DFT results

Ca substituting for Li in lithium ruthenium oxide LiRuO3 (R-3c) (1 of 8 replaced) was studied in r2SCAN-L (remark: doubtful: a missing or small moment may come from starting with too little spin, or none), where its density of electronic states g(E) within roughly 0.4 eV on either side of the Fermi level equals 0.651 states/eV per atom.

LaYAgAl intermetallic (P4mm) was studied in TM, where its density of electronic states g(E) within roughly 0.4 eV on either side of the Fermi level equals 0.740 states/eV per atom.

Within GGA-PBEsol, a neutral Pt interstitial in La2Pt3NiAl4 (P-4m2) (30-atom cell) is found to have a density of electronic states g(E) within roughly 0.4 eV on either side of the Fermi level of 0.668 states/eV per atom.

La substituting for Sr in orthorhombic SrCuO2 (1 of 8 replaced) was studied in r2SCAN+SOC, where its density of electronic states g(E) within roughly 0.4 eV on either side of the Fermi level equals 0.220 states/eV per atom.

SrMg2In6 (Immm) was studied in HSE, where its density of electronic states g(E) within roughly 0.4 eV on either side of the Fermi level equals 0.294 states/eV per atom.

Within r2SCAN+SOC, Se substituting for P in rocksalt ScP (1 of 27 replaced) is found to have a density of electronic states g(E) within roughly 0.4 eV on either side of the Fermi level of 0.117 states/eV per atom.

Within r2SCAN+rVV10, Cu6InO8 (Fm-3m) is found to have a density of electronic states g(E) within roughly 0.4 eV on either side of the Fermi level of 0.427 states/eV per atom.

La3Y5ScGa6 intermetallic (F222) was studied in r²SCAN, where its density of electronic states g(E) within roughly 0.4 eV on either side of the Fermi level equals 0.870 states/eV per atom and its alloy formation enthalpy from the I4/mmm parent compounds LaSc2Ga2 and LaY2Ga2 equals 5.754 meV atom⁻¹.

the cesium lutetium bismuth sulfide Cs2Lu2Bi2S (I4/mmm) was studied in AM05, where its density of electronic states g(E) within roughly 0.4 eV on either side of the Fermi level equals 0.284 states/eV per atom.

Within r2SCAN+SOC, Zn substituting for Mg in magnesium rhodium boride MgRh3B (C2) (1 of 6 replaced) is found to have a density of electronic states g(E) within roughly 0.4 eV on either side of the Fermi level of 0.628 states/eV per atom.

Zn substituting for Fe in barium iron indium oxide Ba3Fe2InO9 (P-3m1) (1 of 4 replaced) was studied in GGA-PBEsol, where its density of electronic states g(E) within roughly 0.4 eV on either side of the Fermi level equals 0.385 states/eV per atom, its DOS spin polarization near EF equals -19.45 %, its net magnetic moment of the simulation cell (spin only) equals 10.2 μ_B and its maximum site-projected spin moment equals 2.288 μ_B.

the niobium silicide Nb3Si2 (P4/mbm) was studied in MVS, where its density of electronic states g(E) within roughly 0.4 eV on either side of the Fermi level equals 0.540 states/eV per atom.

Within WC, Co substituting for Cu in ZrCuSiP (P4/nmm) (1 of 8 replaced) (remark: doubtful) is found to have a density of electronic states g(E) within roughly 0.4 eV on either side of the Fermi level of 0.285 states/eV per atom.

Cl substituting for O (next to 1 Cr and 2 Sc) in scandium iridium chromium oxide Sc2IrCrO8 (Cmmm) (6.25% Cl-doped) was studied in r²SCAN, where its density of electronic states g(E) within roughly 0.4 eV on either side of the Fermi level equals 0.253 states/eV per atom, its DOS spin polarization near EF equals 51.98 %, its net magnetic moment of the simulation cell (spin only) equals 7 μ_B and its maximum site-projected spin moment equals 1.789 μ_B.

Within MS-PBEl, Zn substituting for Pt (next to 8 Al, 2 Cu and 1 Pt) in Pt2NiCuAl6 intermetallic (Cm) (1 of 6 replaced) is found to have a density of electronic states g(E) within roughly 0.4 eV on either side of the Fermi level of 0.205 states/eV per atom.

Within HSE12s, Zn substituting for Ga (site 3 of 3) in LaGa3 intermetallic (C2/m) (1 of 24 replaced) is found to have a density of electronic states g(E) within roughly 0.4 eV on either side of the Fermi level of 0.199 states/eV per atom.

Mn substituting for Ir in IrCoCu2Al6 intermetallic (P3m1) (1 of 4 replaced) was studied in r2SCAN+rVV10, where its density of electronic states g(E) within roughly 0.4 eV on either side of the Fermi level equals 0.352 states/eV per atom.

Ti substituting for In (site 2 of 6) in In6GaN2As5 (Cm) (1 in 18) was studied in BEEF-vdW, where its density of electronic states g(E) within roughly 0.4 eV on either side of the Fermi level equals 0.155 states/eV per atom, its DOS spin polarization near EF equals 13.17 %, its net magnetic moment of the simulation cell (spin only) equals 0.234 μ_B and its maximum site-projected spin moment equals 0.205 μ_B.

Within r2SCAN-L, a neutral Sc vacancy (site 1 of 4) in Sc7Ga3N2 (Cmmm) (24-atom cell) is found to have a density of electronic states g(E) within roughly 0.4 eV on either side of the Fermi level of 0.532 states/eV per atom.

Within vdW-DF, Nb11AsTe4 (Cm) is found to have a density of electronic states g(E) within roughly 0.4 eV on either side of the Fermi level of 0.618 states/eV per atom.

Within AM05, Nb substituting for W in B2 WMo (Pm-3m) (25% Nb) is found to have a density of electronic states g(E) within roughly 0.4 eV on either side of the Fermi level of 0.505 states/eV per atom.

ordered MgIn4.5Ga0.5 (P4/mmm) was studied in optB88-vdW, where its density of electronic states g(E) within roughly 0.4 eV on either side of the Fermi level equals 0.428 states/eV per atom.

Within r²SCAN, the manganese cobalt germanide Mn2CoGe (F-43m) is found to have a density of electronic states g(E) within roughly 0.4 eV on either side of the Fermi level of 0.602 states/eV per atom, a DOS spin polarization near EF of -38.38 % and a maximum site-projected spin moment of 3.832 μ_B.

the sodium boride Na3B20 (P2/m) was studied in HSE, where its density of electronic states g(E) within roughly 0.4 eV on either side of the Fermi level equals 0.068 states/eV per atom.

CaHfPd6 intermetallic (P4/mmm) was studied in r2SCAN+SOC, where its density of electronic states g(E) within roughly 0.4 eV on either side of the Fermi level equals 0.527 states/eV per atom.

A neutral Ti-site vacancy (15-fold site) in Ti6V7 intermetallic (R-3m) (supercell of 52 atoms) was studied in r²SCAN, where its density of electronic states g(E) within roughly 0.4 eV on either side of the Fermi level equals 1.663 states/eV per atom.

Within r²SCAN, the calcium platinum gallium phosphide Ca2Pt7GaP3 (I-4m2) is found to have a density of electronic states g(E) within roughly 0.4 eV on either side of the Fermi level of 0.322 states/eV per atom.

Within rev-vdW-DF2, Ge substituting for In in Ti3In intermetallic (Pm-3m) (1 of 8 replaced) is found to have a density of electronic states g(E) within roughly 0.4 eV on either side of the Fermi level of 1.331 states/eV per atom.

Al substituting for Si (site 5 of 8) in GeSi4C2 (Cm) (1 of 24 replaced) was studied in AM05, where its density of electronic states g(E) within roughly 0.4 eV on either side of the Fermi level equals 0.202 states/eV per atom.

Within AM05, the zirconium copper germanide Zr3Cu4Ge2 (P31m) is found to have a density of electronic states g(E) within roughly 0.4 eV on either side of the Fermi level of 0.394 states/eV per atom.

Within MS1, a neutral Al-on-Ru antisite defect (next to 4 Al, 9 Cu and 1 Ru) in Ru2Cu7Al3 intermetallic (P3m1) (supercell of 36 atoms) is found to have a density of electronic states g(E) within roughly 0.4 eV on either side of the Fermi level of 0.427 states/eV per atom.

A neutral Ru-on-W antisite defect (next to 4 Pt, 4 Ru and 4 W) in W3Ru3Pt2 intermetallic (Pmmm) (supercell of 32 atoms) was studied in HSE12, where its density of electronic states g(E) within roughly 0.4 eV on either side of the Fermi level equals 0.355 states/eV per atom.